DFT results

Q: What does r2SCAN shifted to the HSE06 gap give for Li₂Sc₂USe₆ (space group C2/m)?
A: The refractive index in the long-wavelength limit is 2.49, the optical dielectric constant is 6.20, the refractive index at a wavelength of 589 nm is 2.68, the Δn (long-wavelength limit) is 0.217, the double refraction for 589 nm light is 0.307 and the direct absorption edge (α = 1 μm⁻¹) is 2.51 eV.

Task: estimate the r2SCAN shifted to the HSE06 gap result for KNa₃Ag₂As₂ (space group Pm).
Answer: refractive index in the long-wavelength limit 2.93, optical dielectric constant 8.58, refractive index at a wavelength of 589 nm 3.63, Δn (long-wavelength limit) 0.650, double refraction for 589 nm light 1.079 and direct absorption edge (α = 1 μm⁻¹) 1.70 eV

Q: What does r2SCAN+U shifted to the HSE06 gap give for Ca2FeVO6 (space group P21/c)?
A: The refractive index in the long-wavelength limit is 2.48, the optical dielectric constant is 6.14, the refractive index at a wavelength of 589 nm is 2.73, the Δn (long-wavelength limit) is 0.022, the double refraction for 589 nm light is 0.043 and the direct absorption edge (α = 1 μm⁻¹) is 2.73 eV.

Task: estimate the r2SCAN+rVV10 shifted to the HSE06 gap result for La₄N₂Te₃ (space group C2/m).
Answer: refractive index in the long-wavelength limit 2.78, optical dielectric constant 7.73, refractive index at a wavelength of 589 nm 3.04, Δn (long-wavelength limit) 0.202, double refraction for 589 nm light 0.601 and direct absorption edge (α = 1 μm⁻¹) 1.91 eV

Task: estimate the r2SCAN+rVV10 shifted to the HSE06 gap result for C₁₁H₁₀Cl₂CuIN₂S₂ (space group P-1).
Answer: refractive index in the long-wavelength limit 1.86, optical dielectric constant 3.48, refractive index at a wavelength of 589 nm 1.94, Δn (long-wavelength limit) 0.157, double refraction for 589 nm light 0.173 and reciprocal dispersive power 11

Task: estimate the r2SCAN shifted to the HSE06 gap result for Li₆CuO₄ (space group P4₂/nmc).
Answer: refractive index in the long-wavelength limit 1.72, optical dielectric constant 2.95, refractive index at a wavelength of 589 nm 1.76, Δn (long-wavelength limit) 0.053, double refraction for 589 nm light 0.070 and reciprocal dispersive power 18

Q: What does r2SCAN+rVV10 shifted to the HSE06 gap give for BaPTe₃ (space group P2₁/c)?
A: The refractive index in the long-wavelength limit is 2.89, the optical dielectric constant is 8.36, the refractive index at a wavelength of 589 nm is 3.69, the Δn (long-wavelength limit) is 0.124, the double refraction for 589 nm light is 0.404 and the direct absorption edge (α = 1 μm⁻¹) is 1.95 eV.

Q: What does r2SCAN shifted to the HSE06 gap give for ErYO₂Te (space group P2₁/m)?
A: The refractive index in the long-wavelength limit is 2.36, the optical dielectric constant is 5.58, the refractive index at a wavelength of 589 nm is 2.49, the Δn (long-wavelength limit) is 0.133, the double refraction for 589 nm light is 0.180 and the reciprocal dispersive power is 14.

Q: What does r2SCAN shifted to the HSE06 gap give for Sr₁₀CuRu₄O₂₀ (space group I4/m)?
A: The refractive index in the long-wavelength limit is 2.81, the optical dielectric constant is 7.91, the refractive index at a wavelength of 589 nm is 2.31, the Δn (long-wavelength limit) is 0.746, the double refraction for 589 nm light is 0.097 and the direct absorption edge (α = 1 μm⁻¹) is 1.08 eV.

Q: What does r2SCAN+rVV10 shifted to the HSE06 gap give for C₁₂H₁₈BrNO₃ (space group P2₁)?
A: The refractive index in the long-wavelength limit is 1.67, the optical dielectric constant is 2.79, the refractive index at a wavelength of 589 nm is 1.70, the Δn (long-wavelength limit) is 0.100, the double refraction for 589 nm light is 0.117 and the reciprocal dispersive power is 30.

Q: What does r2SCAN shifted to the HSE06 gap give for MgCN2 (space group Pnma)?
A: The refractive index in the long-wavelength limit is 1.89, the optical dielectric constant is 3.59, the refractive index at a wavelength of 589 nm is 1.93, the Δn (long-wavelength limit) is 0.526, the double refraction for 589 nm light is 0.565 and the reciprocal dispersive power is 39.

Q: What does r2SCAN shifted to the HSE06 gap give for TlCd₂SbO₆ (space group R3)?
A: The refractive index in the long-wavelength limit is 2.19, the optical dielectric constant is 4.80, the refractive index at a wavelength of 589 nm is 2.38, the Δn (long-wavelength limit) is 0.053, the double refraction for 589 nm light is 0.000 and the direct absorption edge (α = 1 μm⁻¹) is 2.19 eV.

Q: What does r2SCAN+rVV10 shifted to the HSE06 gap give for CsLiLa2Se4 (space group Cmcm)?
A: The refractive index in the long-wavelength limit is 2.32, the optical dielectric constant is 5.39, the refractive index at a wavelength of 589 nm is 2.48, the Δn (long-wavelength limit) is 0.042, the double refraction for 589 nm light is 0.059 and the direct absorption edge (α = 1 μm⁻¹) is 2.90 eV.

Q: What does r2SCAN shifted to the HSE06 gap give for YAgOTe (space group P4/nmm)?
A: The refractive index in the long-wavelength limit is 2.78, the optical dielectric constant is 7.71, the refractive index at a wavelength of 589 nm is 3.11, the Δn (long-wavelength limit) is 0.084, the double refraction for 589 nm light is 0.003 and the direct absorption edge (α = 1 μm⁻¹) is 2.23 eV.

Q: What does r2SCAN shifted to the HSE06 gap give for Zn3ScAlO6 (space group R3m)?
A: The refractive index in the long-wavelength limit is 1.87, the optical dielectric constant is 3.49, the refractive index at a wavelength of 589 nm is 1.90, the Δn (long-wavelength limit) is 0.024, the double refraction for 589 nm light is 0.026 and the reciprocal dispersive power is 34.

Q: What does r2SCAN shifted to the HSE06 gap give for Pb₆(BAs₄O₁₆)(AsO₄) (space group P-4)?
A: The refractive index in the long-wavelength limit is 1.94, the optical dielectric constant is 3.75, the refractive index at a wavelength of 589 nm is 1.98, the Δn (long-wavelength limit) is 0.006, the double refraction for 589 nm light is 0.007 and the reciprocal dispersive power is 29.